Computed values

We ran r2SCAN on a vacancy on the aluminum sublattice adjacent to zirconium at the aluminum position in w-AlN (charge -2, atom: Zr with 5 N at 1.93 to 2.48 Å, part of the defect) and found that its ground-state q_Bader(Zr) is 2.28 e.

We ran r2SCAN on titanium at the hafnium position adjacent to carbon at the oxygen position in ZrHfO4 in Pc (+2 charge state, polar o-phase, Hf and Zr ordered on alternate (001) planes, O site with O–Hf = 2.04–2.13 Å (×2) and O–Zr = 2.17 Å (×1)) and found that its Bader partial charge q on one zirconium atom lying 3.7 Å from the defect center is 2.68 e and its Bader partial charge q on one oxygen atom lying 5.0 Å from the defect center is -1.33 e.

We ran r2SCAN on a native oxygen interstitial adjacent to tantalum at the zirconium position in monoclinic ZrO2 (charge state -1) and found that its Bader partial charge q on one zirconium atom lying 2.6 Å from the defect center is 2.66 e, its Bader partial charge q on one zirconium atom lying 2.7 Å from the defect center is 2.66 e, its Bader partial charge q on one oxygen atom lying 3.1 Å from the defect center is -1.34 e, its 3-atom average of the O net atomic charge (Bader) at 3.2 Å from the defect center is -1.35 e, its Bader partial charge q on one oxygen atom lying 3.3 Å from the defect center is -1.35 e and its 2-atom average of the O net atomic charge (Bader) at 3.5 Å from the defect center is -1.29 e.

We ran r²SCAN on r²SCAN+rVV10 geometries on a Zr atom (in Cl3Zr; bonded to 3 Cl, and to 3 O of the surface) of reacted ZrCl4 (split into Cl3Zr (on O) and Cl (with no bond to the surface)) on Si(111), with one OH on each top Si atom (coverage 0.87 per nm²) (remark: an idealized termination; other products may be lower; less sure, as electrons probably drifted into a level that the hole pulls down) and found that its Bader atomic charge q(Zr) in the core-hole final state, hole charge counted is 2.41 e and its number of electrons gained by the adsorbate on core-hole formation from Bader analysis, which overestimates the charge transfer is 0.42.

When the hydrogen interstitial adjacent to zirconium at the scandium position in bixbyite Sc2O3 (charge 0, on the Sc site with 6 O at 2.08 to 2.16 Å, atom: Zr with 1 H at 2.03 Å and 6 O at 2.07 to 2.22 Å, part of the defect) is calculated with r2SCAN, the ground-state q_Bader(Zr) is 2.57 e.

We ran r2SCAN on N on O's site next to Zr on La's site in hexagonal La2O3 in P-3m1 (charge -2, on the O site with 6 La at 2.73 Å, atom: Zr with 1 N at 2.09 Å and 4 O at 2.09 to 2.41 Å, part of the defect) and found that its ground-state q_Bader(Zr) is 1.88 e.

We ran r2SCAN on a Zr atom (bonded to 7 O at 2.06 to 2.71 Å and 1 N at 2.07 Å; bonded to the added N; 5.3 Å into the orthorhombic Hf0.5Zr0.5O2 from the electrode's outer plane that the polarization points towards) at N on O's site (4.0 Å into the orthorhombic Hf0.5Zr0.5O2 from the electrode's outer plane that the polarization points towards) in a stack of TiN(111)/Hf0.5Zr0.5O2 (orthorhombic)/TiN(111) + 5.6 O/nm² (remark: one small model of the interface; the oxide has a head-to-head domain wall) and found that its net atomic charge of Zr from Bader analysis of the ground state is 2.50 e.